Computed values

With HSE, we obtain for O vacancy in Bi2Pt2O7 in Fd-3m (site 8a at 0.12 0.12 0.12) (remark: further charges may be stable) a double donor level (2+/+) above Ev of 1.71 eV and a double donor level (2+/+) below Ec of 0.38 eV.
With r2SCAN+rVV10 with HSE06 band edges, we obtain for Ba vacancy in BaAl2Te4 in P4/nbm (in the growth that favours it most) a defect formation energy ΔHD,q (q = 0, EF = EV) of 2.16 eV, a defect formation energy ΔHD,q (q = -1, EF = EV) of 2.41 eV and a defect formation energy ΔHD,q (q = -2, EF = EV) of 3.12 eV.
With r2SCAN+rVV10 with HSE06 band edges, we obtain for the Br(Se) defect in barium triselenide in P-421m, no. 113 (atomic position 4e: 0.19, 0.69, 0.48) a number of unpaired electrons per defect of charge +1 of 0.00, a number of unpaired electrons per defect of charge 0 of 1 and a number of unpaired electrons per defect of charge -1 of 0.00.
With r2SCAN+U, we obtain for the (Mn_Si + Si_Mn) defect complex in rhodonite (manganese(II) metasilicate) in P-1, no. 2 (charge: 0) (remark: ends as another defect, in which an exchanged atom lies far from the site that it was given) a formation energy of a close antisite pair of 1.22 eV.
With r²SCAN, we obtain for Al on Si's site next to F on O's site in ZrSiO4 in I41/amd an acceptor ionization energy (0/-) of 5.28 eV.
With HSE, we obtain for the F(i)–F(i) center in elemental silicon-I an Eb (energy cost of separating the pair) for p-type limit, EF = Ev of -0.17 eV, an Eb (energy cost of separating the pair) for EF = Ev + Eg/2 of 0.93 eV, an Eb (energy cost of separating the pair) for n-type limit, EF = Ec of 0.72 eV and an Eb (energy cost of separating the pair) for neutral defects of 2.08 eV.
With r²SCAN, we obtain for the (001) surface of Nb2Al in P42/mnm (ending in half a plane of Nb over Nb6Al5) a Δz of surface Nb (positive away from the slab center) of -0.16 Å.
Calculations on the (021) facet of BaMgIn11 in C2/m, no. 12 (terminated by a half-occupied layer of In over In and MgIn3 and, on the other side, terminated by a half-occupied layer of In over BaIn4) with r²SCAN yield a mean E_surf of 0.40 J m-2 and an average of the principal surface stresses (mean of both faces, tension positive) of 0.9 N/m.